Relaxed structures from a DFT study of these cases:
- a 2-atom Al cluster on bare rutile TiO2(110)
- a single Al adatom on bare rutile TiO2(110)
- a 3-atom Al cluster on bare rutile TiO2(110)
- a 4-atom Al cluster on bare rutile TiO2(110)
- a 5-atom Al cluster on bare rutile TiO2(110)
- a 6-atom Al cluster on bare rutile TiO2(110)

They can include metastable forms and reference structures, such as a clean host or a free molecule. Learned potentials proposed many of the starting structures, and made any amorphous part.

A slab (AlH12O78Ti36), relaxed in r2SCAN+rVV10 with the first 54 atoms held:
127
Lattice="10.9719 0 0 3.3121 10.4601 0 0 0 28.6" pbc="T T F"
H 0.693 0.504 2
H 3.074 2.247 2
H 5.455 3.991 2
H 7.836 5.734 2
H 10.216 7.477 2
H 12.597 9.221 2
H 6.2 1.511 2.433
O 2.484 1.582 2.391
O 4.865 3.325 2.391
H 8.581 3.255 2.433
H 10.962 4.998 2.433
O 7.245 5.068 2.391
H 2.371 6.741 2.433
O 9.626 6.812 2.391
H 4.751 8.485 2.433
O 12.007 8.555 2.391
H 7.132 10.228 2.433
O 3.415 10.298 2.391
O 6.676 0.872 3.001
O 9.057 2.615 3.001
O 11.438 4.358 3.001
O 2.846 6.102 3.001
O 5.227 7.845 3.001
O 7.608 9.588 3.001
Ti 0 0 4.27
Ti 5.486 0 4.27
O 9.032 0.152 4.27
O 4.321 1.591 4.27
Ti 2.381 1.743 4.27
Ti 7.867 1.743 4.27
O 11.413 1.895 4.27
O 6.701 3.335 4.27
Ti 4.761 3.487 4.27
Ti 10.247 3.487 4.27
O 2.821 3.639 4.27
O 9.082 5.078 4.27
Ti 1.656 5.23 4.27
Ti 7.142 5.23 4.27
O 5.202 5.382 4.27
O 11.463 6.822 4.27
Ti 4.037 6.973 4.27
Ti 9.523 6.973 4.27
O 7.583 7.125 4.27
O 2.871 8.565 4.27
Ti 6.417 8.717 4.27
Ti 11.903 8.717 4.27
O 9.964 8.869 4.27
O 5.252 10.308 4.27
O 6.676 0.872 5.538
O 9.057 2.615 5.538
O 11.438 4.358 5.538
O 2.846 6.102 5.538
O 5.227 7.845 5.538
O 7.608 9.588 5.538
O 2.409 1.725 6.306
O 4.784 3.464 6.307
O 7.178 5.213 6.31
O 9.554 6.94 6.316
O 11.94 8.687 6.317
O 3.332 10.43 6.311
O 8.642 0.684 7.536
Ti 1.202 0.868 7.462
Ti 6.711 0.863 7.525
Ti 3.587 2.608 7.473
Ti 5.967 4.356 7.462
Ti 8.36 6.076 7.48
O 7.203 7.664 7.536
Ti 10.734 7.832 7.471
O 9.578 9.405 7.514
Ti 7.613 9.558 7.525
Ti 13.124 9.566 7.48
O 4.743 1.025 7.591
O 11.013 2.423 7.553
O 7.118 2.759 7.564
O 2.435 4.177 7.551
O 9.502 4.506 7.606
O 4.829 5.929 7.553
O 11.887 6.252 7.605
O 3.3 7.999 7.606
O 5.685 9.744 7.564
Ti 9.072 2.594 7.696
Ti 11.458 4.34 7.672
Ti 2.866 6.083 7.672
Ti 5.25 7.831 7.696
O 2.368 1.749 8.847
O 4.773 3.51 8.847
O 7.159 5.212 8.862
O 9.532 6.994 8.873
O 11.893 8.723 8.873
O 3.337 10.447 8.863
O 6.738 0.83 9.506
O 7.639 9.525 9.507
O 9.05 2.539 9.581
O 11.472 4.279 9.558
O 2.921 6.052 9.558
O 5.311 7.836 9.581
Ti 5.359 0.184 10.535
Ti 2.331 1.748 10.635
Ti 4.783 3.544 10.635
Ti 7.177 5.17 10.652
Ti 9.567 6.876 10.655
Ti 11.994 8.653 10.655
Ti 3.37 10.417 10.652
O 4.296 1.636 10.873
O 11.492 6.793 10.903
O 9.086 0.057 11.021
Ti 7.936 1.696 11.042
O 11.436 1.817 11.019
O 6.678 3.307 10.989
Ti 10.294 3.455 11.027
O 2.881 3.568 11.034
O 9.103 5.067 10.971
Ti 1.697 5.186 11.012
O 5.28 5.345 11.018
Ti 4.063 6.927 11.027
O 7.668 7.053 11.021
O 2.886 8.549 10.971
Ti 6.453 8.644 11.042
O 5.296 10.331 10.99
O 10.079 8.723 11.272
O 6.621 0.695 12.067
O 9.056 2.571 12.114
O 11.458 4.33 12.095
O 2.878 6.081 12.095
O 5.28 7.841 12.114
O 7.804 9.595 12.068
Al 9.45 9.581 12.784

A slab (AlH12O78Ti36, net moment 0.4 μB), relaxed in PBEsol with the first 54 atoms held:
127
Lattice="10.9719 0 0 3.3121 10.4601 0 0 0 28.6" pbc="T T F"
H 0.693 0.504 2
H 3.074 2.247 2
H 5.455 3.991 2
H 7.836 5.734 2
H 10.216 7.477 2
H 12.597 9.221 2
H 6.2 1.511 2.433
O 2.484 1.582 2.391
O 4.865 3.325 2.391
H 8.581 3.255 2.433
H 10.962 4.998 2.433
O 7.245 5.068 2.391
H 2.371 6.741 2.433
O 9.626 6.812 2.391
H 4.751 8.485 2.433
O 12.007 8.555 2.391
H 7.132 10.228 2.433
O 3.415 10.298 2.391
O 6.676 0.872 3.001
O 9.057 2.615 3.001
O 11.438 4.358 3.001
O 2.846 6.102 3.001
O 5.227 7.845 3.001
O 7.608 9.588 3.001
Ti 0 0 4.27
Ti 5.486 0 4.27
O 9.032 0.152 4.27
O 4.321 1.591 4.27
Ti 2.381 1.743 4.27
Ti 7.867 1.743 4.27
O 11.413 1.895 4.27
O 6.701 3.335 4.27
Ti 4.761 3.487 4.27
Ti 10.247 3.487 4.27
O 2.821 3.639 4.27
O 9.082 5.078 4.27
Ti 1.656 5.23 4.27
Ti 7.142 5.23 4.27
O 5.202 5.382 4.27
O 11.463 6.822 4.27
Ti 4.037 6.973 4.27
Ti 9.523 6.973 4.27
O 7.583 7.125 4.27
O 2.871 8.565 4.27
Ti 6.417 8.717 4.27
Ti 11.903 8.717 4.27
O 9.964 8.869 4.27
O 5.252 10.308 4.27
O 6.676 0.872 5.538
O 9.057 2.615 5.538
O 11.438 4.358 5.538
O 2.846 6.102 5.538
O 5.227 7.845 5.538
O 7.608 9.588 5.538
O 2.409 1.725 6.313
O 4.785 3.466 6.313
O 7.179 5.214 6.317
O 9.555 6.94 6.322
O 11.94 8.687 6.322
O 3.331 10.43 6.317
O 8.642 0.683 7.539
Ti 1.203 0.866 7.461
Ti 6.713 0.863 7.524
Ti 3.591 2.604 7.475
Ti 5.97 4.356 7.462
Ti 8.364 6.077 7.483
O 7.204 7.665 7.539
Ti 10.735 7.832 7.474
O 9.578 9.405 7.519
Ti 7.613 9.556 7.524
Ti 13.124 9.564 7.483
O 4.742 1.026 7.591
O 11.013 2.422 7.556
O 7.118 2.758 7.564
O 2.435 4.177 7.554
O 9.502 4.504 7.607
O 4.83 5.93 7.556
O 11.888 6.25 7.607
O 3.302 7.998 7.607
O 5.686 9.744 7.564
Ti 9.074 2.595 7.693
Ti 11.461 4.339 7.672
Ti 2.867 6.081 7.672
Ti 5.249 7.83 7.693
O 2.369 1.748 8.851
O 4.773 3.509 8.851
O 7.162 5.211 8.867
O 9.534 6.991 8.878
O 11.896 8.721 8.878
O 3.337 10.445 8.867
O 6.737 0.833 9.507
O 7.636 9.526 9.508
O 9.047 2.538 9.579
O 11.472 4.277 9.559
O 2.923 6.051 9.559
O 5.314 7.839 9.58
Ti 5.355 0.191 10.535
Ti 2.33 1.751 10.636
Ti 4.781 3.546 10.636
Ti 7.185 5.172 10.653
Ti 9.568 6.874 10.659
Ti 11.996 8.652 10.659
Ti 3.366 10.41 10.653
O 4.294 1.639 10.884
O 11.495 6.788 10.91
O 9.092 0.058 11.026
Ti 7.936 1.699 11.033
O 11.436 1.813 11.02
O 6.677 3.312 10.994
Ti 10.299 3.451 11.024
O 2.883 3.566 11.041
O 9.102 5.065 10.983
Ti 1.695 5.189 11.008
O 5.285 5.344 11.02
Ti 4.067 6.922 11.024
O 7.666 7.048 11.025
O 2.889 8.55 10.983
Ti 6.45 8.645 11.033
O 5.293 10.333 10.994
O 10.089 8.71 11.293
O 6.623 0.701 12.06
O 9.059 2.571 12.107
O 11.463 4.325 12.091
O 2.882 6.076 12.091
O 5.279 7.838 12.108
O 7.798 9.595 12.06
Al 9.445 9.588 12.787

A slab (AlH12O78Ti36, net moment 1.6 μB), relaxed in rev-vdW-DF2 with the first 54 atoms held:
127
Lattice="10.9719 0 0 3.3121 10.4601 0 0 0 28.6" pbc="T T F"
H 0.693 0.504 2
H 3.074 2.247 2
H 5.455 3.991 2
H 7.836 5.734 2
H 10.216 7.477 2
H 12.597 9.221 2
H 6.2 1.511 2.433
O 2.484 1.582 2.391
O 4.865 3.325 2.391
H 8.581 3.255 2.433
H 10.962 4.998 2.433
O 7.245 5.068 2.391
H 2.371 6.741 2.433
O 9.626 6.812 2.391
H 4.751 8.485 2.433
O 12.007 8.555 2.391
H 7.132 10.228 2.433
O 3.415 10.298 2.391
O 6.676 0.872 3.001
O 9.057 2.615 3.001
O 11.438 4.358 3.001
O 2.846 6.102 3.001
O 5.227 7.845 3.001
O 7.608 9.588 3.001
Ti 0 0 4.27
Ti 5.486 0 4.27
O 9.032 0.152 4.27
O 4.321 1.591 4.27
Ti 2.381 1.743 4.27
Ti 7.867 1.743 4.27
O 11.413 1.895 4.27
O 6.701 3.335 4.27
Ti 4.761 3.487 4.27
Ti 10.247 3.487 4.27
O 2.821 3.639 4.27
O 9.082 5.078 4.27
Ti 1.656 5.23 4.27
Ti 7.142 5.23 4.27
O 5.202 5.382 4.27
O 11.463 6.822 4.27
Ti 4.037 6.973 4.27
Ti 9.523 6.973 4.27
O 7.583 7.125 4.27
O 2.871 8.565 4.27
Ti 6.417 8.717 4.27
Ti 11.903 8.717 4.27
O 9.964 8.869 4.27
O 5.252 10.308 4.27
O 6.676 0.872 5.538
O 9.057 2.615 5.538
O 11.438 4.358 5.538
O 2.846 6.102 5.538
O 5.227 7.845 5.538
O 7.608 9.588 5.538
O 2.409 1.723 6.325
O 4.787 3.465 6.325
O 7.177 5.21 6.329
O 9.555 6.939 6.332
O 11.941 8.687 6.332
O 3.335 10.431 6.329
Ti 1.204 0.868 7.487
Ti 6.714 0.861 7.535
Ti 3.591 2.605 7.496
Ti 5.968 4.356 7.488
Ti 8.362 6.076 7.501
Ti 10.739 7.827 7.494
O 9.578 9.405 7.537
Ti 7.615 9.555 7.535
Ti 13.125 9.565 7.501
O 8.644 0.684 7.559
O 4.744 1.024 7.615
O 11.015 2.424 7.584
O 7.117 2.758 7.595
O 2.436 4.176 7.577
O 9.503 4.505 7.634
O 4.828 5.928 7.584
O 11.887 6.252 7.631
O 7.203 7.663 7.56
O 3.301 7.998 7.635
O 5.686 9.745 7.595
Ti 9.072 2.596 7.747
Ti 11.46 4.337 7.711
Ti 2.869 6.081 7.711
Ti 5.25 7.832 7.747
O 2.373 1.749 8.888
O 4.771 3.505 8.888
O 7.16 5.215 8.902
O 9.532 6.994 8.909
O 11.894 8.723 8.91
O 3.333 10.448 8.903
O 6.752 0.822 9.55
O 9.055 2.542 9.63
O 11.476 4.287 9.607
O 2.913 6.051 9.607
O 5.308 7.833 9.63
O 7.642 9.509 9.551
Ti 5.389 0.143 10.57
Ti 2.351 1.742 10.681
Ti 4.783 3.523 10.681
Ti 7.181 5.18 10.697
Ti 9.561 6.885 10.697
Ti 11.987 8.662 10.697
Ti 3.36 10.417 10.697
O 4.313 1.613 10.918
O 6.684 3.308 11.042
O 9.101 5.066 11.027
O 11.483 6.805 10.986
O 2.888 8.551 11.026
O 5.294 10.325 11.042
O 9.092 0.066 11.081
Ti 7.926 1.702 11.114
O 11.445 1.818 11.069
Ti 10.298 3.452 11.091
O 2.886 3.562 11.102
Ti 1.693 5.191 11.074
O 5.277 5.336 11.069
Ti 4.066 6.923 11.091
O 7.658 7.051 11.081
Ti 6.45 8.656 11.114
O 10.055 8.755 11.305
O 6.629 0.71 12.149
O 7.787 9.592 12.149
O 9.062 2.573 12.189
O 11.461 4.331 12.169
O 2.877 6.08 12.169
O 5.277 7.836 12.189
Al 9.444 9.59 12.87

A slab (AlH12O78Ti36, net moment 2 μB), relaxed in r2SCAN+rVV10 with the first 54 atoms held:
127
Lattice="10.9719 0 0 3.3121 10.4601 0 0 0 28.6" pbc="T T F"
H 0.693 0.504 2
H 3.074 2.247 2
H 5.455 3.991 2
H 7.836 5.734 2
H 10.216 7.477 2
H 12.597 9.221 2
H 6.2 1.511 2.433
O 2.484 1.582 2.391
O 4.865 3.325 2.391
H 8.581 3.255 2.433
H 10.962 4.998 2.433
O 7.245 5.068 2.391
H 2.371 6.741 2.433
O 9.626 6.812 2.391
H 4.751 8.485 2.433
O 12.007 8.555 2.391
H 7.132 10.228 2.433
O 3.415 10.298 2.391
O 6.676 0.872 3.001
O 9.057 2.615 3.001
O 11.438 4.358 3.001
O 2.846 6.102 3.001
O 5.227 7.845 3.001
O 7.608 9.588 3.001
Ti 0 0 4.27
Ti 5.486 0 4.27
O 9.032 0.152 4.27
O 4.321 1.591 4.27
Ti 2.381 1.743 4.27
Ti 7.867 1.743 4.27
O 11.413 1.895 4.27
O 6.701 3.335 4.27
Ti 4.761 3.487 4.27
Ti 10.247 3.487 4.27
O 2.821 3.639 4.27
O 9.082 5.078 4.27
Ti 1.656 5.23 4.27
Ti 7.142 5.23 4.27
O 5.202 5.382 4.27
O 11.463 6.822 4.27
Ti 4.037 6.973 4.27
Ti 9.523 6.973 4.27
O 7.583 7.125 4.27
O 2.871 8.565 4.27
Ti 6.417 8.717 4.27
Ti 11.903 8.717 4.27
O 9.964 8.869 4.27
O 5.252 10.308 4.27
O 6.676 0.872 5.538
O 9.057 2.615 5.538
O 11.438 4.358 5.538
O 2.846 6.102 5.538
O 5.227 7.845 5.538
O 7.608 9.588 5.538
O 2.402 1.648 6.294
O 4.853 3.45 6.298
O 7.163 5.184 6.328
O 9.554 6.932 6.309
O 11.946 8.686 6.307
O 3.368 10.441 6.325
Ti 3.699 2.441 7.304
O 8.66 0.686 7.532
Ti 1.177 0.866 7.522
O 11.035 2.445 7.521
O 2.46 4.145 7.478
Ti 5.98 4.372 7.508
Ti 11.37 4.368 7.517
O 4.804 5.909 7.525
Ti 8.345 6.11 7.466
Ti 2.876 6.167 7.523
O 7.198 7.65 7.532
Ti 10.737 7.84 7.469
O 9.589 9.382 7.544
Ti 13.112 9.589 7.47
O 4.773 0.985 7.6
O 9.512 4.511 7.62
O 11.894 6.242 7.57
O 3.294 7.991 7.62
Ti 6.742 0.822 7.681
Ti 9.062 2.582 7.701
O 7.11 2.754 7.653
Ti 5.263 7.835 7.706
Ti 7.632 9.525 7.685
O 5.69 9.75 7.652
O 11.92 8.703 8.844
O 0.015 -0.001 8.856
O 2.426 1.953 8.891
O 4.577 3.502 8.9
O 7.148 5.231 8.868
O 9.54 6.961 8.851
Al 2.584 3.954 9.245
O 11.741 4.208 9.53
O 2.907 5.766 9.522
O 6.753 0.77 9.555
O 9.174 2.516 9.553
O 5.293 7.712 9.558
O 7.669 9.505 9.569
Ti 9.559 6.914 10.638
Ti 11.985 8.668 10.636
Ti 2.409 1.55 10.733
Ti 4.924 3.326 10.71
Ti 7.216 5.157 10.655
Ti 3.404 10.38 10.662
O 6.784 3.264 10.885
O 9.149 5.027 10.891
O 2.893 8.451 10.887
O 9.121 0.006 11.038
O 4.375 1.554 11.034
Ti 7.943 1.592 11.019
Ti 10.292 3.353 11.045
O 2.905 3.553 10.98
O 11.478 6.794 10.99
Ti 4.138 6.869 11.038
O 7.686 6.989 11.026
Ti 6.502 8.619 11.038
O 10.054 8.747 11
O 5.287 10.175 11.013
Ti 8.865 10.351 11.033
O 11.503 1.761 11.102
O 5.316 5.207 11.058
Ti 12.584 5.276 11.26
O 6.74 0.8 12.1
O 9.104 2.545 12.098
O 5.29 7.717 12.102
O 7.673 9.49 12.111
O 11.429 4.288 12.184
O 2.92 6.068 12.181

A slab (AlH12O78Ti36, net moment 1.6 μB), relaxed in PBEsol with the first 54 atoms held:
127
Lattice="10.9719 0 0 3.3121 10.4601 0 0 0 28.6" pbc="T T F"
H 0.693 0.504 2
H 3.074 2.247 2
H 5.455 3.991 2
H 7.836 5.734 2
H 10.216 7.477 2
H 12.597 9.221 2
H 6.2 1.511 2.433
O 2.484 1.582 2.391
O 4.865 3.325 2.391
H 8.581 3.255 2.433
H 10.962 4.998 2.433
O 7.245 5.068 2.391
H 2.371 6.741 2.433
O 9.626 6.812 2.391
H 4.751 8.485 2.433
O 12.007 8.555 2.391
H 7.132 10.228 2.433
O 3.415 10.298 2.391
O 6.676 0.872 3.001
O 9.057 2.615 3.001
O 11.438 4.358 3.001
O 2.846 6.102 3.001
O 5.227 7.845 3.001
O 7.608 9.588 3.001
Ti 0 0 4.27
Ti 5.486 0 4.27
O 9.032 0.152 4.27
O 4.321 1.591 4.27
Ti 2.381 1.743 4.27
Ti 7.867 1.743 4.27
O 11.413 1.895 4.27
O 6.701 3.335 4.27
Ti 4.761 3.487 4.27
Ti 10.247 3.487 4.27
O 2.821 3.639 4.27
O 9.082 5.078 4.27
Ti 1.656 5.23 4.27
Ti 7.142 5.23 4.27
O 5.202 5.382 4.27
O 11.463 6.822 4.27
Ti 4.037 6.973 4.27
Ti 9.523 6.973 4.27
O 7.583 7.125 4.27
O 2.871 8.565 4.27
Ti 6.417 8.717 4.27
Ti 11.903 8.717 4.27
O 9.964 8.869 4.27
O 5.252 10.308 4.27
O 6.676 0.872 5.538
O 9.057 2.615 5.538
O 11.438 4.358 5.538
O 2.846 6.102 5.538
O 5.227 7.845 5.538
O 7.608 9.588 5.538
O 2.395 1.645 6.303
O 4.863 3.456 6.301
O 7.16 5.183 6.333
O 9.556 6.939 6.313
O 11.942 8.685 6.314
O 3.365 10.441 6.333
Ti 3.701 2.457 7.299
O 8.657 0.686 7.534
Ti 1.177 0.858 7.518
O 11.039 2.445 7.53
O 2.46 4.143 7.471
Ti 5.989 4.377 7.518
Ti 11.369 4.363 7.519
O 4.801 5.91 7.53
Ti 8.349 6.113 7.465
Ti 2.877 6.174 7.518
O 7.197 7.651 7.536
Ti 10.735 7.832 7.482
Ti 13.096 9.587 7.466
O 4.771 0.988 7.591
O 9.508 4.51 7.61
O 11.894 6.243 7.576
O 3.295 7.995 7.608
O 9.591 9.386 7.551
Ti 6.733 0.829 7.681
Ti 9.064 2.582 7.701
O 7.111 2.758 7.652
Ti 5.266 7.836 7.702
Ti 7.638 9.529 7.679
O 5.689 9.751 7.651
O 2.431 1.94 8.909
O 4.569 3.502 8.909
O 7.154 5.237 8.871
O 9.535 6.96 8.852
O 11.925 8.708 8.852
O 3.315 10.458 8.871
Al 2.591 3.969 9.246
O 11.738 4.218 9.531
O 2.905 5.782 9.528
O 6.745 0.782 9.562
O 9.172 2.521 9.554
O 5.293 7.713 9.554
O 7.681 9.503 9.563
Ti 9.549 6.909 10.644
Ti 11.968 8.674 10.644
Ti 2.454 1.564 10.721
Ti 4.922 3.359 10.719
Ti 7.225 5.163 10.659
Ti 3.359 10.365 10.66
O 6.782 3.273 10.925
O 9.158 5.025 10.907
O 2.905 8.483 10.908
O 5.293 10.217 10.924
O 9.127 0.025 11.05
Ti 7.93 1.618 11.02
Ti 10.3 3.359 11.039
O 2.889 3.552 10.996
O 11.476 6.809 11.013
Ti 4.145 6.875 11.037
O 7.681 7.002 11.049
Ti 6.513 8.621 11.02
O 10.05 8.757 11.011
Ti 8.875 10.351 11.031
O 4.351 1.557 11.069
O 0.567 1.753 11.063
O 5.306 5.219 11.068
Ti 12.579 5.292 11.249
O 6.74 0.806 12.1
O 9.124 2.538 12.094
O 5.284 7.754 12.092
O 7.656 9.509 12.101
O 11.438 4.284 12.176
O 2.92 6.082 12.171

A slab (AlH12O78Ti36, net moment 1.8 μB), relaxed in rev-vdW-DF2 with the first 54 atoms held:
127
Lattice="10.9719 0 0 3.3121 10.4601 0 0 0 28.6" pbc="T T F"
H 0.693 0.504 2
H 3.074 2.247 2
H 5.455 3.991 2
H 7.836 5.734 2
H 10.216 7.477 2
H 12.597 9.221 2
H 6.2 1.511 2.433
O 2.484 1.582 2.391
O 4.865 3.325 2.391
H 8.581 3.255 2.433
H 10.962 4.998 2.433
O 7.245 5.068 2.391
H 2.371 6.741 2.433
O 9.626 6.812 2.391
H 4.751 8.485 2.433
O 12.007 8.555 2.391
H 7.132 10.228 2.433
O 3.415 10.298 2.391
O 6.676 0.872 3.001
O 9.057 2.615 3.001
O 11.438 4.358 3.001
O 2.846 6.102 3.001
O 5.227 7.845 3.001
O 7.608 9.588 3.001
Ti 0 0 4.27
Ti 5.486 0 4.27
O 9.032 0.152 4.27
O 4.321 1.591 4.27
Ti 2.381 1.743 4.27
Ti 7.867 1.743 4.27
O 11.413 1.895 4.27
O 6.701 3.335 4.27
Ti 4.761 3.487 4.27
Ti 10.247 3.487 4.27
O 2.821 3.639 4.27
O 9.082 5.078 4.27
Ti 1.656 5.23 4.27
Ti 7.142 5.23 4.27
O 5.202 5.382 4.27
O 11.463 6.822 4.27
Ti 4.037 6.973 4.27
Ti 9.523 6.973 4.27
O 7.583 7.125 4.27
O 2.871 8.565 4.27
Ti 6.417 8.717 4.27
Ti 11.903 8.717 4.27
O 9.964 8.869 4.27
O 5.252 10.308 4.27
O 6.676 0.872 5.538
O 9.057 2.615 5.538
O 11.438 4.358 5.538
O 2.846 6.102 5.538
O 5.227 7.845 5.538
O 7.608 9.588 5.538
O 2.401 1.645 6.313
O 4.861 3.451 6.311
O 7.165 5.177 6.344
O 9.561 6.929 6.323
O 11.949 8.677 6.323
O 3.37 10.436 6.344
Ti 3.702 2.454 7.324
Ti 1.18 0.859 7.542
O 11.043 2.44 7.547
O 2.461 4.14 7.504
Ti 5.987 4.373 7.541
Ti 11.373 4.364 7.536
O 4.804 5.906 7.546
Ti 8.354 6.102 7.486
Ti 2.875 6.17 7.539
Ti 10.735 7.836 7.501
Ti 13.105 9.579 7.486
O 8.659 0.681 7.552
O 4.773 0.984 7.633
O 9.506 4.504 7.643
O 11.896 6.239 7.6
O 7.201 7.648 7.553
O 3.3 7.995 7.642
O 9.595 9.381 7.57
Ti 6.738 0.827 7.724
Ti 9.069 2.575 7.744
O 7.113 2.753 7.69
Ti 5.271 7.828 7.746
Ti 7.638 9.524 7.722
O 5.693 9.747 7.69
O 0.005 0 8.906
O 2.43 1.936 8.946
O 4.573 3.502 8.945
O 7.15 5.235 8.905
O 9.539 6.957 8.886
O 11.926 8.703 8.884
Al 2.587 3.971 9.286
O 6.754 0.77 9.609
O 9.184 2.505 9.601
O 11.734 4.209 9.574
O 2.915 5.781 9.569
O 5.304 7.697 9.601
O 7.689 9.493 9.611
Ti 7.228 5.156 10.702
Ti 9.562 6.899 10.684
Ti 11.979 8.658 10.684
Ti 3.369 10.358 10.702
Ti 2.456 1.558 10.768
Ti 4.931 3.347 10.766
O 9.168 5.01 10.947
O 2.916 8.462 10.943
O 6.795 3.259 10.958
O 2.889 3.551 11.041
O 5.301 10.201 10.969
O 9.133 0.011 11.11
O 4.36 1.546 11.116
Ti 7.942 1.603 11.087
O 0.573 1.747 11.13
Ti 10.306 3.356 11.098
O 5.312 5.211 11.128
O 11.488 6.79 11.054
Ti 4.146 6.863 11.098
O 7.69 6.992 11.108
Ti 6.52 8.606 11.088
O 10.057 8.746 11.069
Ti 8.882 10.339 11.098
Ti 12.593 5.27 11.33
O 6.745 0.797 12.178
O 9.129 2.533 12.167
O 5.286 7.748 12.166
O 7.661 9.501 12.179
O 11.441 4.273 12.262
O 2.929 6.071 12.258

A slab (Al2H12O78Ti36, net moment 0.1 μB), relaxed in r2SCAN+rVV10 with the first 54 atoms held:
128
Lattice="10.9719 0 0 3.3121 10.4601 0 0 0 28.6" pbc="T T F"
H 0.693 0.504 2
H 3.074 2.247 2
H 5.455 3.991 2
H 7.836 5.734 2
H 10.216 7.477 2
H 12.597 9.221 2
H 6.2 1.511 2.433
O 2.484 1.582 2.391
O 4.865 3.325 2.391
H 8.581 3.255 2.433
H 10.962 4.998 2.433
O 7.245 5.068 2.391
H 2.371 6.741 2.433
O 9.626 6.812 2.391
H 4.751 8.485 2.433
O 12.007 8.555 2.391
H 7.132 10.228 2.433
O 3.415 10.298 2.391
O 6.676 0.872 3.001
O 9.057 2.615 3.001
O 11.438 4.358 3.001
O 2.846 6.102 3.001
O 5.227 7.845 3.001
O 7.608 9.588 3.001
Ti 0 0 4.27
Ti 5.486 0 4.27
O 9.032 0.152 4.27
O 4.321 1.591 4.27
Ti 2.381 1.743 4.27
Ti 7.867 1.743 4.27
O 11.413 1.895 4.27
O 6.701 3.335 4.27
Ti 4.761 3.487 4.27
Ti 10.247 3.487 4.27
O 2.821 3.639 4.27
O 9.082 5.078 4.27
Ti 1.656 5.23 4.27
Ti 7.142 5.23 4.27
O 5.202 5.382 4.27
O 11.463 6.822 4.27
Ti 4.037 6.973 4.27
Ti 9.523 6.973 4.27
O 7.583 7.125 4.27
O 2.871 8.565 4.27
Ti 6.417 8.717 4.27
Ti 11.903 8.717 4.27
O 9.964 8.869 4.27
O 5.252 10.308 4.27
O 6.676 0.872 5.538
O 9.057 2.615 5.538
O 11.438 4.358 5.538
O 2.846 6.102 5.538
O 5.227 7.845 5.538
O 7.608 9.588 5.538
O 2.412 1.711 6.312
O 4.801 3.459 6.31
O 7.164 5.202 6.306
O 9.551 6.953 6.301
O 11.928 8.692 6.305
O 3.345 10.442 6.309
Ti 1.223 0.848 7.479
O 11.029 2.44 7.538
Ti 3.605 2.602 7.461
O 2.434 4.179 7.52
Ti 5.994 4.334 7.491
Ti 11.444 4.323 7.541
O 4.806 5.922 7.538
Ti 2.889 6.087 7.539
Ti 8.338 6.102 7.463
Ti 10.731 7.822 7.478
Ti 13.107 9.585 7.455
O 8.657 0.703 7.565
O 4.749 1.016 7.607
O 7.138 2.762 7.612
O 9.521 4.504 7.562
O 11.889 6.248 7.59
O 7.178 7.659 7.564
O 3.292 7.983 7.565
O 9.572 9.413 7.56
O 5.675 9.728 7.615
Ti 6.701 0.843 7.696
Ti 9.077 2.604 7.712
Ti 5.241 7.829 7.715
Ti 7.632 9.57 7.701
O 9.512 6.974 8.84
O 11.909 8.737 8.845
O 2.389 1.761 8.866
O 4.761 3.495 8.861
O 7.166 5.218 8.85
O 3.334 10.442 8.862
O 11.467 4.292 9.52
O 2.908 6.061 9.518
O 6.743 0.825 9.565
O 9.135 2.605 9.593
O 5.228 7.767 9.594
O 7.643 9.512 9.568
Ti 2.432 1.652 10.646
Ti 4.86 3.435 10.65
Ti 12.506 5.408 10.563
Ti 9.467 6.951 10.64
Ti 11.907 8.776 10.631
Ti 3.357 10.4 10.649
Ti 7.215 5.201 10.657
O 4.346 1.567 10.913
O 11.452 6.87 10.887
O 9.111 0.112 11.001
Ti 7.898 1.716 11.045
O 11.495 1.814 11.024
O 6.711 3.309 10.982
O 9.146 5.085 11.015
O 5.237 5.287 11.031
O 2.842 8.547 10.987
O 10.028 8.81 11.033
O 5.27 10.296 10.967
Ti 8.841 10.415 11.033
Ti 10.293 3.424 11.058
Ti 4.099 6.909 11.054
O 7.603 7.066 11.055
Ti 6.463 8.669 11.055
O 2.926 3.501 11.243
O 6.712 0.851 12.109
O 9.117 2.601 12.132
O 11.64 4.354 12.082
O 2.793 5.92 12.081
O 5.212 7.805 12.132
O 7.622 9.573 12.114
Al 2.331 4.322 12.811
Al 2.979 3.492 15.381
